DFT results

Q: What does RPBE give for W diffusion along the [1-100] symmetric tilt boundary with a (11-23) boundary plane in hcp Ru (remark: the same calculation in r2SCAN missed its lab check)?
A: The Q along [1-100] (formation + migration) is 2.56 eV and the Q along [11-2-2] (formation + migration) is 2.79 eV.

Q: What does DD-PBE0 give for Ge self-diffusion along the Σ9 (221)[1-10] symmetric tilt grain boundary in diamond-cubic Ge (Q = 0) (remark: not checked against measurements; its electronic state is unsure)?
A: The Q along [11-4] (formation + migration) is 3.08 eV.

Task: estimate the RPBE result for hydrogen diffusion along the CSL heterointerface of Ir(111) and O-terminated low-quartz SiO₂(0001) (commensurate 13:4 interface supercell, rotated 13.9°, SiO₂ strained -0.4%/-0.4%) (remark: the same calculation in r2SCAN missed its lab check; an idealized interface).
Answer: Q along [-101] (formation + migration) 0.60 eV, Q along [1-21] (formation + migration) 0.60 eV, change in diffusion activation energy from bulk to boundary (direction of lowest activation energy) 0.29 eV and effective boundary activation energy with segregation, Qgb + E_seg, minus the bulk activation energy (lowest-Q direction) -1.79 eV

Task: estimate the DFT (PBEsol) result for Ta diffusion along the coincidence interface of Cu(111) with β-Si3N4(0001) (matched at 9:1 surface cells, rotated by 0°, Si3N4 strained by -0.3% and -0.3%) (remark: the same calculation in r2SCAN missed its lab check; an idealized interface).
Answer: Q along [-101] (formation + migration) 1.38 eV, Q along [1-21] (formation + migration) 1.38 eV, change in diffusion activation energy from bulk to boundary (direction of lowest activation energy) -0.59 eV and effective boundary activation energy with segregation, Qgb + E_seg, minus the bulk activation energy (lowest-Q direction) -1.16 eV

Q: What does r2SCAN meta-GGA give for Si diffusion along the Σ19 (331)[1-10] symmetric tilt grain boundary in fcc Al (remark: this method missed its lab check)?
A: The Q along [1-10] (formation + migration) is 0.43 eV, the Q along [11-6] (formation + migration) is 1.24 eV, the change in diffusion activation energy from bulk to boundary (direction of lowest activation energy) is -0.92 eV and the effective boundary activation energy with segregation, Qgb + E_seg, minus the bulk activation energy (lowest-Q direction) is -1.26 eV.

Task: estimate the RPBE result for Bi interfacial diffusion along the coincidence boundary between Cu(111) and 3C-SiC(111) terminated by Si (commensurate 13:9 interface supercell, rotated 13.9°, SiC strained -1.4%/-1.4%) (remark: the same calculation in r2SCAN missed its lab check; an idealized interface).
Answer: Q along [-101] (formation + migration) 1.46 eV, Q along [1-21] (formation + migration) 1.46 eV, change in diffusion activation energy from bulk to boundary (direction of lowest activation energy) 0.20 eV and effective boundary activation energy with segregation, Qgb + E_seg, minus the bulk activation energy (lowest-Q direction) -0.42 eV

Q: What does RPBE give for C diffusion along the coincidence interface of Cu(111) with O-terminated α-quartz SiO2(0001) (matched at 4:1 surface cells, rotated by 0°, SiO2 strained by 2.8% and 2.8%) (remark: the same calculation in r2SCAN missed its lab check; an idealized interface)?
A: The Q along [-101] (formation + migration) is 0.90 eV, the Q along [1-21] (formation + migration) is 0.90 eV, the change in diffusion activation energy from bulk to boundary (direction of lowest activation energy) is -0.16 eV and the effective boundary activation energy with segregation, Qgb + E_seg, minus the bulk activation energy (lowest-Q direction) is -0.91 eV.

Q: What does DFT (PBEsol) give for Sn diffusion along the coincidence interface of Cu(111) with N-terminated WC-type TaN(0001) (matched at 4:3 surface cells, rotated by 30°, TaN strained by -0.6% and -0.6%) (remark: the same calculation in r2SCAN missed its lab check; an idealized interface)?
A: The Q along [-101] (formation + migration) is 1.12 eV, the Q along [1-21] (formation + migration) is 1.12 eV, the change in diffusion activation energy from bulk to boundary (direction of lowest activation energy) is -0.66 eV and the effective boundary activation energy with segregation, Qgb + E_seg, minus the bulk activation energy (lowest-Q direction) is -0.61 eV.

Task: estimate the r2SCAN meta-GGA result for Ge diffusion in fcc Ir (bulk) (remark: this method missed its lab check).
Answer: diffusion activation energy Q, including any defect formation 3.50 eV

Task: estimate the DFT (PBEsol) result for thorium diffusion along the CSL heterointerface of Ir(111) and Al-terminated α-phase Al₂O₃(0001) (commensurate 3:1 interface supercell, rotated 30°, Al₂O₃ strained -1.1%/-1.1%) (remark: the same calculation in r2SCAN missed its lab check; an idealized interface; the cell's two interfaces act on each other across the thin layer).
Answer: Q along [-101] (formation + migration) 3.18 eV, Q along [1-21] (formation + migration) 3.18 eV, change in diffusion activation energy from bulk to boundary (direction of lowest activation energy) -0.20 eV and effective boundary activation energy with segregation, Qgb + E_seg, minus the bulk activation energy (lowest-Q direction) -3.18 eV

Q: What does r2SCAN meta-GGA give for Si diffusion along the coincidence interface of Rh(111) with β-Si₃N₄(0001) (commensurate 25:3 interface supercell, rotated 30°, Si₃N₄ strained 2%/2%) (remark: this method missed its lab check; an idealized interface)?
A: The Q along [-101] (formation + migration) is 2.76 eV, the Q along [1-21] (formation + migration) is 2.76 eV, the change in diffusion activation energy from bulk to boundary (direction of lowest activation energy) is -0.09 eV and the effective boundary activation energy with segregation, Qgb + E_seg, minus the bulk activation energy (lowest-Q direction) is -0.96 eV.

Task: estimate the r2SCAN meta-GGA result for Zr GB diffusion in fcc Cu (along the Σ3(111)[1-10] STGB) (remark: this method missed its lab check).
Answer: Q along [1-10] (formation + migration) 1.50 eV, Q along [11-2] (formation + migration) 1.50 eV, change in diffusion activation energy from bulk to boundary (direction of lowest activation energy) -0.06 eV and effective boundary activation energy with segregation, Qgb + E_seg, minus the bulk activation energy (lowest-Q direction) -0.01 eV

Task: estimate the DFT (PBEsol) result for B diffusion along the Σ3 (110) twist grain boundary in bcc Mo (remark: the same calculation in r2SCAN missed its lab check).
Answer: Q along [1-12] (formation + migration) 1.63 eV, Q along [1-1-1] (formation + migration) 1.92 eV, change in diffusion activation energy from bulk to boundary (direction of lowest activation energy) 0.40 eV and effective boundary activation energy with segregation, Qgb + E_seg, minus the bulk activation energy (lowest-Q direction) -0.84 eV

Q: What does RPBE give for Al migration along the Ti-terminated Ir(111)/TiN(111) coincidence interface (commensurate 16:13 interface supercell, rotated 13.9°, TiN strained 0.8%/0.8%) (remark: the same calculation in r2SCAN missed its lab check; an idealized interface; metastable, as the host can rebuild around the defect)?
A: The Q along [-101] (formation + migration) is 3.56 eV, the Q along [1-21] (formation + migration) is 3.56 eV, the change in diffusion activation energy from bulk to boundary (direction of lowest activation energy) is -0.29 eV and the effective boundary activation energy with segregation, Qgb + E_seg, minus the bulk activation energy (lowest-Q direction) is -0.34 eV.

Q: What does DFT (PBEsol) give for Ru diffusion along the Σ5(210)[001] STGB in fcc Rh (remark: the same calculation in r2SCAN missed its lab check)?
A: The Q along [001] (formation + migration) is 2.29 eV and the Q along [1-20] (formation + migration) is 2.53 eV.

Task: estimate the RPBE result for C diffusion along the Σ17 (410)[001] symmetric tilt grain boundary in fcc Ag (remark: the same calculation in r2SCAN missed its lab check).
Answer: Q along [001] (formation + migration) 0.31 eV, Q along [1-40] (formation + migration) 0.82 eV, change in diffusion activation energy from bulk to boundary (direction of lowest activation energy) -0.40 eV and effective boundary activation energy with segregation, Qgb + E_seg, minus the bulk activation energy (lowest-Q direction) -0.86 eV

Q: What does rev-vdW-DF2 give for Cl diffusion along the coincidence interface of Rh(111) with two sheets of graphene (graphene strained by -1.6% and -1.6% to fit a 13:16 surface-cell match at 13.9° rotation) (remark: the same calculation in r2SCAN missed its lab check; an idealized interface)?
A: The Q along [-101] (formation + migration) is 0.64 eV, the Q along [1-21] (formation + migration) is 0.64 eV, the change in diffusion activation energy from bulk to boundary (direction of lowest activation energy) is -2.31 eV and the effective boundary activation energy with segregation, Qgb + E_seg, minus the bulk activation energy (lowest-Q direction) is -5.15 eV.

Task: estimate the r2SCAN meta-GGA result for Mn diffusion along the coincidence interface of Cu(111) with Al-terminated wurtzite AlN(0001) (matched at 13:9 surface cells, rotated by 13.9°, AlN strained by -2.2% and -2.2%) (remark: this method missed its lab check; an idealized interface).
Answer: Q along [-101] (formation + migration) 1.91 eV, Q along [1-21] (formation + migration) 1.91 eV, change in diffusion activation energy from bulk to boundary (direction of lowest activation energy) 0.02 eV and effective boundary activation energy with segregation, Qgb + E_seg, minus the bulk activation energy (lowest-Q direction) -0.07 eV

Task: estimate the RPBE result for B migration along the Ti-terminated Rh(111)/TiN(111) coincidence interface (commensurate 16:13 interface supercell, rotated 13.9°, TiN strained -0.4%/-0.4%) (remark: the same calculation in r2SCAN missed its lab check; an idealized interface).
Answer: Q along [-101] (formation + migration) 1.78 eV, Q along [1-21] (formation + migration) 1.78 eV, change in diffusion activation energy from bulk to boundary (direction of lowest activation energy) -0.26 eV and effective boundary activation energy with segregation, Qgb + E_seg, minus the bulk activation energy (lowest-Q direction) -0.55 eV

Q: What does RPBE give for antimony diffusion along the CSL heterointerface of Rh(111) and Al-terminated α-phase Al₂O₃(0001) (commensurate 3:1 interface supercell, rotated 30°, Al₂O₃ strained -2.2%/-2.2%) (remark: the same calculation in r2SCAN missed its lab check; an idealized interface; the cell's two interfaces act on each other across the thin layer)?
A: The Q along [-101] (formation + migration) is 2.14 eV, the Q along [1-21] (formation + migration) is 2.14 eV, the change in diffusion activation energy from bulk to boundary (direction of lowest activation energy) is -0.97 eV and the effective boundary activation energy with segregation, Qgb + E_seg, minus the bulk activation energy (lowest-Q direction) is -1.91 eV.

Q: What does r2SCAN meta-GGA give for Mo diffusion along the coincidence interface of Ru(0001) with O-terminated α-quartz SiO2(0001) (commensurate 13:4 interface supercell, rotated 13.9°, SiO₂ strained -0.9%/-0.9%) (remark: this method missed its lab check; an idealized interface; a lower path may exist)?
A: The Q along [2-1-10] (formation + migration) is 3.37 eV and the Q along [01-10] (formation + migration) is 3.37 eV.

Q: What does r2SCAN meta-GGA give for Cl diffusion along the coincidence interface of W(001) with TiN(001) (commensurate 8:9 interface supercell, rotated 45°, TiN strained -0.2%/-0.2%) (remark: this method missed its lab check; an idealized interface; may depend on the cell's width)?
A: The Q along [-100] (formation + migration) is 2.80 eV, the change in diffusion activation energy from bulk to boundary (direction of lowest activation energy) is -1.18 eV and the effective boundary activation energy with segregation, Qgb + E_seg, minus the bulk activation energy (lowest-Q direction) is -5.33 eV.

Q: What does RPBE give for Cu diffusion along the coincidence interface of Ru(0001) with Ti(0001) (matched at 16:13 surface cells, rotated by 13.9°, Ti strained by 2.2% and 2.2%) (remark: the same calculation in r2SCAN missed its lab check; an idealized interface; metastable, as the host can rebuild around the defect)?
A: The Q along [2-1-10] (formation + migration) is 1.81 eV, the Q along [01-10] (formation + migration) is 1.81 eV, the change in diffusion activation energy from bulk to boundary (direction of lowest activation energy) is -2.63 eV and the effective boundary activation energy with segregation, Qgb + E_seg, minus the bulk activation energy (lowest-Q direction) is -3.18 eV.

Task: estimate the r2SCAN meta-GGA result for bulk diffusion of Si in W (remark: this method missed its lab check).
Answer: diffusion activation energy Q, including any defect formation 5.25 eV

Task: estimate the r2SCAN+rVV10 result for O diffusion along the metastable form of the coincidence interface of Mo(110) with two sheets of graphene (graphene strained by -0.1% and -2.6% to fit a 16:22 surface-cell match at 6.2° rotation) (remark: the same calculation in r2SCAN missed its lab check; an idealized interface; some host atoms leave their sites in the lowest form; the clean interface may be only metastable).
Answer: Q along [-111] (formation + migration) 1.83 eV and Q along [1-12] (formation + migration) 1.83 eV

Task: estimate the DFT (PBEsol) result for N diffusion along the coherent interface of Ir(111) with Ru(0001) (domain matching at 1:1 surface unit cells, 0° twist, Ru carrying strains of 0.5% and 0.5%) (remark: the same calculation in r2SCAN missed its lab check; an idealized interface).
Answer: Q along [-101] (formation + migration) 1.57 eV, Q along [1-21] (formation + migration) 1.57 eV, change in diffusion activation energy from bulk to boundary (direction of lowest activation energy) -0.54 eV and effective boundary activation energy with segregation, Qgb + E_seg, minus the bulk activation energy (lowest-Q direction) -1.32 eV

Q: What does RPBE give for Si diffusion along the coincidence interface of Mo(110) with β-Si3N4(0001) (matched at 15:2 surface cells, rotated by 19.5°, Si3N4 strained by 3.6% and 1.5%) (remark: the same calculation in r2SCAN missed its lab check; an idealized interface)?
A: The Q along [-111] (formation + migration) is 3.44 eV, the Q along [1-12] (formation + migration) is 3.44 eV, the change in diffusion activation energy from bulk to boundary (direction of lowest activation energy) is -0.36 eV and the effective boundary activation energy with segregation, Qgb + E_seg, minus the bulk activation energy (lowest-Q direction) is -1.06 eV.

Task: estimate the RPBE result for interphase-boundary diffusion of S along coincidence-matched Ir(111)/N-terminated WC-prototype TaN(0001) (commensurate 16:13 interface supercell, rotated 13.9°, TaN strained 2.7%/2.7%) (remark: the same calculation in r2SCAN missed its lab check; an idealized interface).
Answer: Q along [-101] (formation + migration) 1.60 eV, Q along [1-21] (formation + migration) 1.60 eV, change in diffusion activation energy from bulk to boundary (direction of lowest activation energy) -1.03 eV and effective boundary activation energy with segregation, Qgb + E_seg, minus the bulk activation energy (lowest-Q direction) -3.31 eV

Task: estimate the RPBE result for interphase-boundary diffusion of Sn along coincidence-matched Ru(0001)/Ti-terminated TiN(111) (commensurate 16:13 interface supercell, rotated 13.9°, TiN strained 0.3%/0.3%) (remark: the same calculation in r2SCAN missed its lab check; an idealized interface).
Answer: Q along [2-1-10] (formation + migration) 3.52 eV, Q along [01-10] (formation + migration) 3.52 eV, change in diffusion activation energy from bulk to boundary (direction of lowest activation energy) -0.92 eV and effective boundary activation energy with segregation, Qgb + E_seg, minus the bulk activation energy (lowest-Q direction) -1.66 eV

Q: What does DFT (PBEsol) give for Cu diffusion along the coherent interface of Al(111) with Ti-terminated TiN(111) (commensurate 1:1 interface supercell, rotated 0°, TiN strained -5.6%/-5.6%) (remark: the same calculation in r2SCAN missed its lab check; an idealized interface)?
A: The Q along [-101] (formation + migration) is 1.28 eV, the Q along [1-21] (formation + migration) is 1.28 eV, the change in diffusion activation energy from bulk to boundary (direction of lowest activation energy) is -0.05 eV and the effective boundary activation energy with segregation, Qgb + E_seg, minus the bulk activation energy (lowest-Q direction) is -0.03 eV.

Q: What does RPBE give for Pt migration along the Ti-terminated Cu(111)/TiN(111) coincidence interface (commensurate 4:3 interface supercell, rotated 30°, TiN strained -2.4%/-2.4%) (remark: the same calculation in r2SCAN missed its lab check; an idealized interface)?
A: The Q along [-101] (formation + migration) is 1.44 eV, the Q along [1-21] (formation + migration) is 1.44 eV, the change in diffusion activation energy from bulk to boundary (direction of lowest activation energy) is -0.61 eV and the effective boundary activation energy with segregation, Qgb + E_seg, minus the bulk activation energy (lowest-Q direction) is -1.08 eV.

Q: What does DFT (PBEsol) give for interfacial diffusion of Cl at the Mo(110)/Ru(0001) coincidence interface (domain matching at 15:16 surface unit cells, 24.7° twist, Ru carrying strains of 3% and 0.9%) (remark: the same calculation in r2SCAN missed its lab check; an idealized interface)?
A: The Q along [-111] (formation + migration) is 3.03 eV, the Q along [1-12] (formation + migration) is 3.03 eV, the change in diffusion activation energy from bulk to boundary (direction of lowest activation energy) is -0.13 eV and the effective boundary activation energy with segregation, Qgb + E_seg, minus the bulk activation energy (lowest-Q direction) is -1.31 eV.